| formula | system | theory | remark | quadrupole coupling C_Q of ⁶⁷Zn [MHz] | field-gradient asymmetry η |
|---|---|---|---|---|---|
| amorphous InGaZnO4 of low density (5.24 g/cm³) | Zn atom (bonded to 4 O; 2.58 Å from the defect) at interstitial H (charge -1; as a hydroxyl; nearest metals In at 2.4 Å, In at 2.5 Å, Zn at 2.6 Å, Zn at 2.8 Å and Ga at 3.1 Å) | DFT-r2SCAN | such values missed their lab check; a learned potential made the glass; metals trap two of the electrons, and in HSE06 such forms are almost never as stable as charge +1; includes a lasting rearrangement of the glass; the sign means little, as η is near 1 | -27.9 | 0.95 |